* potassium calcium bromide (0001) in R-3, 14.3 Å thick layer: WC EA 3.21 eV
* ordered AlAs0.25Sb0.75 (11-20) in P3m1, 8.5 Å thick layer: r2SCAN EA 3.73 eV
* LaBiO2Te (1 0 0) in I4mm, 8.1 Å thick layer: r2SCAN+D4 EA 2.21 eV
* Sr2TeBr2 in R-3m, 2D slab, 3L: r2SCAN EA 2.81 eV
* ordered Cd0.4Zn0.6S0.4Se0.6 (11-20) in R3m, 8.0 Å thick layer: HISS EA 3.63 eV
* Mg2MnCl6, neutral chlorine-site vacancy (next to 1 Mg and 2 Mn) in a sheet, simulation box of 27 atoms: PBEsol EA 4.09 eV
* KCaAs (1 0 0) in P4/nmm, 7.6 Å thick layer: HSE03 EA 2.58 eV
* Cu2SiSSe2 (1 0 0) in Cmc21, 11.4 Å thick layer: LDA EA 3.68 eV
* HgSnSe (11-20) in P3m1, 6.2 Å thick layer: r2SCAN EA 3.60 eV
* HfSn2S6, bismuth at the tin position in a sheet, 1 in every 8 substituted: sX-LDA EA 7.08 eV
* BaScCuSe3 in P21/m, (010) surface, 6.0 Å film: AM05 EA 3.28 eV
* ScAgSe2 in P-3m1, (10-10) surface, 13.4 Å film: LAK EA 4.36 eV
* Ag2CdSiSSe3 (0 1 0) in Cm, 4.1 Å thick layer: r2SCAN EA 3.43 eV
* Cs2SnZn2Te4 (0 1 0) in C2/m, 6.7 Å thick layer: PBEsol EA 1.78 eV
* Ba2CaMoO6 (0 1 0) in C2/m, 11.7 Å thick layer: r2SCAN EA 2.74 eV
* BaSrSi (1 0 0) in Pnma, 8.4 Å thick layer: r2SCAN+SOC EA 1.62 eV